Calculated properties

[r2SCAN+rVV10] slab model of the tetragonal HfO2 (112) surface (P42/nmc, free-standing, 8 cation layers), indices w.r.t. 3.6×3.6×5.2 Å cell, 2×1 in-plane repeat, clean (remark: not checked against measurements; it may have no barrier to the lower form; only metastable): mean bond length in cation layer 1 (counted from the surface, mean of both faces) = 2.079 Å, mean bond length in cation layer 2 (counted from the surface, mean of both faces) = 2.109 Å, mean bond length in cation layer 3 (counted from the surface, mean of both faces) = 2.159 Å, mean bond length in cation layer 4 (counted from the surface, mean of both faces) = 2.135 Å